At the rev-vdW-DF2 level, Bi2 Se1 Te2 (space group P-3m1) shows a mass density of 7.44 g/cm3 and an energy relative to competing phases of -5 meV atom⁻¹. In the lab, Bi2 Se1 Te2 (kawazulite, R-3m) shows a density of 7.5 g/cm³.
According to r²SCAN, Ag1 Li7 Sr1 (space group P4/mmm) has a mass density of 1.94 g/cm3, an energy relative to competing phases of 29 meV atom⁻¹, a crystal binding energy relative to isolated atoms of 1.78 eV atom⁻¹ and a density of states at the Fermi level of 0.48 per eV per atom.
According to GGA-PBEsol, Mg1 Rh2 Sc1 (space group Fm-3m) has a mass density of 7.45 g/cm3 and a density of states at the Fermi level of 0.45 per eV per atom.
At the r²SCAN level, C1 Mn3 Pt1 Ti2 (space group P4/mmm) shows a mass density of 8.21 g/cm3, an energy relative to competing phases of 684 meV atom⁻¹, a crystal binding energy relative to isolated atoms of 4.56 eV atom⁻¹ and a density of states at the Fermi level of 0.74 per eV per atom.